crystal	space group	system	method	remark	result
CaWO4	P2/c, #13	neutral Ar_i, 24-atom supercell, referenced to the pure elements	r²SCAN	-	ΔEf 5.33 eV
InS	Pnnm	Bi substituting for S, 1 in 16	r²SCAN	-	a 4.949 Å; b-axis lattice constant 10.58 Å; c 4.002 Å; mean dopant-site bond length (CN = 3) 2.865 Å; relative variation of the volume per atom 5.411 %
Ca2RhGeSn	C2/m, #12	neutral V_Ge, supercell of 30 atoms	HSE	-	density of states within about 0.4 eV of the Fermi energy 0.394 states/eV per atom
Sn2GeSi2	C2/m	Ga substituting for Ge, 1 in 6	PET-OMAD-S (machine-learned potential)	-	energy of substitution 0.17 eV
Ni2HfSi	Pmma, #51	(0 0 1) face, slab thickness = 6.0 Å	GGA-PBEsol	-	density of states within about 0.2 eV of the Fermi energy 0.852 states/eV per atom
Tl2MnSnCl6	R-3	(11-20) surface, 7.4 Å film	HSE12	not the ground state; doubtful: the result may have an error that comes from the set-up or the analysis	maximum spin magnetic moment on a single atom 4.495 μ_B
TaW5Mo3	P-1, #2	Nb_Ta, 1 of 4 replaced	GGA-PBEsol	-	energy of substitution 0.14 eV
Pb3SnS2Se2	Cmmm, #65	neutral V_Se, 32-atom supercell, referenced to the pure elements	GGA-PBEsol	-	ΔEf 2.01 eV
AuCu2GeTe4	I-42m, #121	S_Te, 1 of 16 replaced	HSE	-	density of states within about 0.4 eV of the Fermi energy 0.376 states/eV per atom
AgCoF4	Cmmm	-	MACE-MPA-0 (machine-learned potential)	not the ground state	frequency of the lowest Γ-point optical mode (negative values denote imaginary frequencies) 73.36 cm-1
Ga2SiS	I-42d, #122	-	GGA-PBEsol	-	formation enthalpy -0.26 eV per atom
TaNb4	I4/m	(001) surface, 6.5 Å film	r2SCAN+D3(BJ)-ATM	-	density of states within about 0.2 eV of the Fermi energy 1.432 states/eV per atom